crystal & case & method & remark & result \\
\hline
a-InGaZnO4 & O atom (bonded to 2 In, 1 Ga and 1 Zn; 2.01 Å from the defect) at interstitial H (charge +1; as a hydroxyl; nearest metals Zn at 2.2 Å, In at 2.5 Å, In at 2.6 Å, Ga at 2.6 Å and In at 2.7 Å) & r²SCAN & not checked against measurements; a learned potential made the glass; without the cell's charged background, about 0.2 eV higher per unit of positive charge; with the core hole its sign may differ & initial-state O 1s core-level binding energy shift relative to the O average in the defect-free film 0.16 eV; initial-state ΔBE(O 1s) vs. the same atom without the defect 0.15 eV \\
amorphous indium gallium zinc oxide with an atomic ratio of In:Ga:Zn = 1:1:2 & O atom (bonded to 2 In and 1 Ga; 3.40 Å from the defect) at an O vacancy (charge 0; the missing O was bonded to 2 In and 2 Zn; nearest metals Zn at 1.7 Å, In at 1.7 Å, In at 2.3 Å, Zn at 3.0 Å and Ga at 3.5 Å) & r²SCAN & not checked against measurements; a learned potential made the glass; the structure isn't a minimum in HSE06; with the core hole its sign may differ & initial-state O 1s core-level binding energy shift relative to the O average in the defect-free film 0.28 eV; initial-state ΔBE(O 1s) vs. the same atom without the defect 0.10 eV \\
amorphous indium gallium zinc oxide with an atomic ratio of In:Ga:Zn = 4:1:1 & O atom (bonded to 3 In and 1 Zn; 3.89 Å from the defect) at interstitial H (charge -1; as H on metal; nearest metals In at 1.8 Å, In at 2.0 Å, In at 2.9 Å, In at 3.0 Å and Ga at 3.0 Å) & r²SCAN & not checked against measurements; a learned potential made the glass; usually not the lowest form at this charge; without the cell's charged background, about 0.2 eV higher per unit of positive charge; with the core hole its sign may differ & initial-state O 1s core-level binding energy shift relative to the O average in the defect-free film -0.16 eV; initial-state ΔBE(O 1s) vs. the same atom without the defect 0.03 eV \\
amorphous indium gallium zinc oxide with an atomic ratio of In:Ga:Zn = 2:3:1 & O atom (bonded to 2 In and 1 Ga; 3.61 Å from the defect) at interstitial H (charge +1; as a hydroxyl; nearest metals Ga at 2.4 Å, Ga at 2.7 Å, In at 2.7 Å, Zn at 2.8 Å and Ga at 2.9 Å) & r²SCAN & not checked against measurements; a learned potential made the glass; without the cell's charged background, about 0.2 eV higher per unit of positive charge; with the core hole its sign may differ & initial-state O 1s core-level binding energy shift relative to the O average in the defect-free film -0.45 eV; initial-state ΔBE(O 1s) vs. the same atom without the defect 0.22 eV \\
amorphous Ga-Zn-O with Ga:Zn = 1:1 & O atom (bonded to 1 Ga and 2 Zn; to 1 Ga and 3 Zn without the defect; 2.95 Å from the defect) at an O vacancy holding one H (charge +1; as H on metal; the missing O was bonded to 2 Ga and 1 Zn; nearest metals Zn at 1.9 Å, Ga at 2.1 Å, Ga at 2.2 Å, Ga at 3.2 Å and Zn at 3.2 Å) & r²SCAN & not checked against measurements; a learned potential made the glass; without the cell's charged background, about 0.2 eV higher per unit of positive charge; with the core hole its sign may differ & initial-state O 1s core-level binding energy shift relative to the O average in the defect-free film -0.23 eV; initial-state ΔBE(O 1s) vs. the same atom without the defect -0.42 eV \\
amorphous In-Ga-O with In:Ga = 3:1 & O atom (bonded to 2 In and 1 Ga; 2.66 Å from the defect) at an O vacancy holding two H (charge +2; as one H on metal and a hydroxyl; the missing O was bonded to 2 In and 2 Ga; nearest metals Ga at 2.0 Å, In at 2.2 Å, Ga at 2.2 Å, In at 2.7 Å and Ga at 3.4 Å) & r²SCAN & not checked against measurements; a learned potential made the glass; without the cell's charged background, about 0.2 eV higher per unit of positive charge; with the core hole its sign may differ & initial-state O 1s core-level binding energy shift relative to the O average in the defect-free film 0.06 eV; initial-state ΔBE(O 1s) vs. the same atom without the defect 0.23 eV \\
amorphous indium gallium zinc oxide with an atomic ratio of In:Ga:Zn = 2:1:1 & O atom (bonded to 3 In; 3.32 Å from the defect) at an O vacancy holding one H (charge +1; as H on metal; the missing O was bonded to 2 In and 2 Zn; nearest metals Zn at 2.0 Å, In at 2.2 Å, In at 2.2 Å, Zn at 2.5 Å and Zn at 3.5 Å) & r²SCAN & not checked against measurements; a learned potential made the glass; without the cell's charged background, about 0.2 eV higher per unit of positive charge; with the core hole its sign may differ & initial-state O 1s core-level binding energy shift relative to the O average in the defect-free film -0.29 eV; initial-state ΔBE(O 1s) vs. the same atom without the defect 0.14 eV \\
amorphous Ga-Zn-O with Ga:Zn = 1:5 & O atom (bonded to 4 Zn; 2.76 Å from the defect) at an O vacancy holding two H (charge 0; as two H on metals; the missing O was bonded to 2 Ga and 1 Zn; nearest metals Ga at 1.7 Å, Zn at 1.9 Å, Ga at 2.9 Å, Zn at 3.4 Å and Zn at 3.6 Å) & r²SCAN & not checked against measurements; a learned potential made the glass; includes a lasting rearrangement of the glass; with the core hole its sign may differ & initial-state O 1s core-level binding energy shift relative to the O average in the defect-free film -0.36 eV; initial-state ΔBE(O 1s) vs. the same atom without the defect -0.38 eV \\
amorphous indium gallium zinc oxide with an atomic ratio of In:Ga:Zn = 5:1:3 & O atom (bonded to 2 In and 2 Zn; 3.23 Å from the defect) at interstitial H (charge -1; as a hydroxyl; nearest metals Zn at 2.4 Å, Zn at 2.5 Å, In at 2.5 Å, In at 2.9 Å and In at 3.3 Å) & r²SCAN & not checked against measurements; a learned potential made the glass; it may ionize in a larger cell; metals trap two of the electrons, and in HSE06 such forms are almost never as stable as charge +1; includes a lasting rearrangement of the glass; without the cell's charged background, about 0.2 eV higher per unit of positive charge; with the core hole its sign may differ & initial-state O 1s core-level binding energy shift relative to the O average in the defect-free film -0.25 eV; initial-state ΔBE(O 1s) vs. the same atom without the defect -0.36 eV \\
amorphous In-Ga-O with In:Ga = 2:1 & O atom (bonded to 2 In and 2 Ga; to 3 In and 1 Ga without the defect; 2.69 Å from the defect) at interstitial H (charge +1; as a hydroxyl; nearest metals Ga at 2.3 Å, Ga at 2.5 Å, In at 2.7 Å, In at 3.1 Å and In at 3.3 Å) & r²SCAN & not checked against measurements; a learned potential made the glass; includes a lasting rearrangement of the glass; without the cell's charged background, about 0.2 eV higher per unit of positive charge; with the core hole its sign may differ & initial-state O 1s core-level binding energy shift relative to the O average in the defect-free film 0.55 eV; initial-state ΔBE(O 1s) vs. the same atom without the defect 0.64 eV \\
amorphous In-Ga-O with In:Ga = 1:2 & O atom (bonded to 2 In and 2 Ga; 3.62 Å from the defect) at interstitial H (charge +1; as a hydroxyl; nearest metals Ga at 2.3 Å, In at 2.5 Å, Ga at 2.7 Å, Ga at 2.8 Å and In at 3.1 Å) & r²SCAN & not checked against measurements; a learned potential made the glass; without the cell's charged background, about 0.2 eV higher per unit of positive charge; with the core hole its sign may differ & initial-state O 1s core-level binding energy shift relative to the O average in the defect-free film -0.04 eV; initial-state ΔBE(O 1s) vs. the same atom without the defect 0.10 eV \\
amorphous indium gallium zinc oxide with an atomic ratio of In:Ga:Zn = 4:2:3 & O atom (neighbours Ga at 1.89 Å (which has 4 O), Ga at 2.11 Å (5 O), In at 2.16 Å (5 O), Zn at 2.17 Å (4 O); 1.68 Å from the defect) at an O vacancy (charge +2; the missing O was bonded to 1 In, 1 Ga and 1 Zn; nearest metals Zn at 2.0 Å, Ga at 2.5 Å, In at 2.5 Å, Zn at 3.2 Å and Ga at 3.6 Å) & r²SCAN & not checked against measurements; a learned potential made the glass; without the cell's charged background, about 0.2 eV higher per unit of positive charge; with the core hole its sign may differ & initial-state O 1s core-level binding energy shift relative to the O average in the defect-free film 1.33 eV; initial-state ΔBE(O 1s) vs. the same atom without the defect 0.96 eV \\
amorphous indium gallium zinc oxide with an atomic ratio of In:Ga:Zn = 1:1:4 & O atom (neighbours Ga at 1.82 Å (which has 4 O), Zn at 1.89 Å (4 O), Zn at 1.94 Å (4 O)), quenched, defect-free, sample ID 4 & r²SCAN & not checked against measurements; a learned potential made the glass & initial-state O 1s core-level binding energy shift relative to the O average in the defect-free film -0.34 eV \\
amorphous indium gallium zinc oxide with an atomic ratio of In:Ga:Zn = 3:1:2 & O atom (bonded to 1 In, 1 Ga and 1 Zn; to 2 In, 1 Ga and 1 Zn without the defect; 3.43 Å from the defect) at an O vacancy holding one H (charge -1; as H on metal; the missing O was bonded to 3 In; nearest metals In at 1.5 Å, In at 2.2 Å, Ga at 2.5 Å, In at 2.7 Å and In at 3.5 Å) & r²SCAN & not checked against measurements; a learned potential made the glass; it may ionize in a larger cell; metals trap two of the electrons, and in HSE06 such forms are almost never as stable as charge +1; includes a lasting rearrangement of the glass; without the cell's charged background, about 0.2 eV higher per unit of positive charge; with the core hole its sign may differ & initial-state O 1s core-level binding energy shift relative to the O average in the defect-free film 0.12 eV; initial-state ΔBE(O 1s) vs. the same atom without the defect -0.40 eV \\
a-Ga2O3 & O atom (bonded to 3 Ga; 3.53 Å from the defect) at interstitial H (charge +1; as a hydroxyl; nearest metals Ga at 2.5 Å, Ga at 2.6 Å, Ga at 2.6 Å, Ga at 3.2 Å and Ga at 3.3 Å) & r²SCAN & not checked against measurements; a learned potential made the glass; without the cell's charged background, about 0.2 eV higher per unit of positive charge; with the core hole its sign may differ & initial-state O 1s core-level binding energy shift relative to the O average in the defect-free film 0.40 eV; initial-state ΔBE(O 1s) vs. the same atom without the defect 0.02 eV \\
amorphous In-Zn-O with In:Zn = 1:3 & O atom (bonded to 4 Zn; 3.30 Å from the defect) at an O vacancy (charge 0; the missing O was bonded to 2 In and 1 Zn; nearest metals Zn at 1.6 Å, In at 1.9 Å, In at 2.3 Å, Zn at 2.7 Å and Zn at 3.1 Å) & r²SCAN & not checked against measurements; a learned potential made the glass; it may ionize in a larger cell; with the core hole its sign may differ & initial-state O 1s core-level binding energy shift relative to the O average in the defect-free film 0.39 eV; initial-state ΔBE(O 1s) vs. the same atom without the defect -0.03 eV \\
amorphous Ga-Zn-O with Ga:Zn = 2:1 & O atom (bonded to 2 Ga and 1 Zn; to 1 Ga and 2 Zn without the defect; 3.31 Å from the defect) at interstitial H (charge -1; as a hydroxyl; nearest metals Zn at 2.4 Å, Zn at 2.5 Å, Zn at 2.6 Å, Zn at 2.8 Å and Ga at 2.8 Å) & r²SCAN & not checked against measurements; a learned potential made the glass; metals trap two of the electrons, and in HSE06 such forms are almost never as stable as charge +1; includes a lasting rearrangement of the glass; without the cell's charged background, about 0.2 eV higher per unit of positive charge; with the core hole its sign may differ & initial-state O 1s core-level binding energy shift relative to the O average in the defect-free film -0.58 eV; initial-state ΔBE(O 1s) vs. the same atom without the defect -0.07 eV \\
amorphous indium gallium zinc oxide with an atomic ratio of In:Ga:Zn = 1:3:6 & O atom (bonded to 1 Ga and 2 Zn; 3.91 Å from the defect) at interstitial H (charge +1; as a hydroxyl; nearest metals Ga at 2.4 Å, Zn at 2.6 Å, Zn at 2.7 Å, Zn at 2.8 Å and Ga at 3.2 Å) & r²SCAN & not checked against measurements; a learned potential made the glass; without the cell's charged background, about 0.2 eV higher per unit of positive charge; with the core hole its sign may differ & initial-state O 1s core-level binding energy shift relative to the O average in the defect-free film -0.37 eV; initial-state ΔBE(O 1s) vs. the same atom without the defect 0.07 eV \\
amorphous indium gallium zinc oxide with an atomic ratio of In:Ga:Zn = 1:2:1 & O atom (bonded to 1 In, 1 Ga and 2 Zn; 3.47 Å from the defect) at interstitial H (charge -1; as a hydroxyl; nearest metals Ga at 2.5 Å, Ga at 2.6 Å, Zn at 2.6 Å, In at 2.8 Å and Ga at 2.8 Å) & r²SCAN & not checked against measurements; a learned potential made the glass; it may ionize in a larger cell; metals trap two of the electrons, and in HSE06 such forms are almost never as stable as charge +1; without the cell's charged background, about 0.2 eV higher per unit of positive charge; with the core hole its sign may differ & initial-state O 1s core-level binding energy shift relative to the O average in the defect-free film -0.32 eV; initial-state ΔBE(O 1s) vs. the same atom without the defect -0.05 eV \\
amorphous indium gallium zinc oxide with an atomic ratio of In:Ga:Zn = 5:1:6 & O atom (bonded to 1 In and 3 Zn; 2.96 Å from the defect) at an O vacancy holding one H (charge +1; as H on metal; the missing O was bonded to 4 In; nearest metals In at 1.9 Å, In at 2.3 Å, In at 2.3 Å, In at 2.4 Å and In at 3.8 Å) & r²SCAN & not checked against measurements; a learned potential made the glass; without the cell's charged background, about 0.2 eV higher per unit of positive charge; with the core hole its sign may differ & initial-state O 1s core-level binding energy shift relative to the O average in the defect-free film 0.52 eV; initial-state ΔBE(O 1s) vs. the same atom without the defect 0.10 eV \\
amorphous indium gallium zinc oxide with an atomic ratio of In:Ga:Zn = 3:1:1 & O atom (bonded to 1 In and 3 Zn; 3.78 Å from the defect) at an O vacancy (charge 0; the missing O was bonded to 2 In and 1 Zn; nearest metals In at 1.7 Å, Zn at 1.8 Å, In at 1.9 Å, In at 3.3 Å and Zn at 3.3 Å) & r²SCAN & not checked against measurements; a learned potential made the glass; it may ionize in a larger cell; includes a lasting rearrangement of the glass; with the core hole its sign may differ & initial-state O 1s core-level binding energy shift relative to the O average in the defect-free film -0.17 eV; initial-state ΔBE(O 1s) vs. the same atom without the defect -0.02 eV \\
amorphous Ga-Zn oxide (Ga:Zn = 5:1) & O atom (bonded to 3 Ga; 2.62 Å from the defect) at interstitial H (charge +1; as a hydroxyl; nearest metals Ga at 2.3 Å, Ga at 2.4 Å, Zn at 2.4 Å, Ga at 2.7 Å and Ga at 2.8 Å) & r²SCAN & not checked against measurements; a learned potential made the glass; without the cell's charged background, about 0.2 eV higher per unit of positive charge; with the core hole its sign may differ & initial-state O 1s core-level binding energy shift relative to the O average in the defect-free film -0.05 eV; initial-state ΔBE(O 1s) vs. the same atom without the defect -0.26 eV \\
amorphous In-Zn-O with In:Zn = 2:1 & O atom (bonded to 4 In; 2.73 Å from the defect) at an O vacancy (charge 0; the missing O was bonded to 3 In; nearest metals In at 1.4 Å, In at 2.1 Å, In at 2.4 Å, In at 3.3 Å and In at 3.3 Å) & r²SCAN & not checked against measurements; a learned potential made the glass; with the core hole its sign may differ & initial-state O 1s core-level binding energy shift relative to the O average in the defect-free film -0.17 eV; initial-state ΔBE(O 1s) vs. the same atom without the defect 0.11 eV \\
amorphous In-Ga-O with In:Ga = 1:5 & O atom (bonded to 3 Ga; 2.67 Å from the defect) at interstitial H (charge -1; as H on metal; nearest metals Ga at 1.6 Å, Ga at 2.0 Å, Ga at 2.4 Å, In at 3.1 Å and Ga at 3.2 Å) & r²SCAN & not checked against measurements; a learned potential made the glass; usually not the lowest form at this charge; without the cell's charged background, about 0.2 eV higher per unit of positive charge; with the core hole its sign may differ & initial-state O 1s core-level binding energy shift relative to the O average in the defect-free film 0.33 eV; initial-state ΔBE(O 1s) vs. the same atom without the defect 0.03 eV \\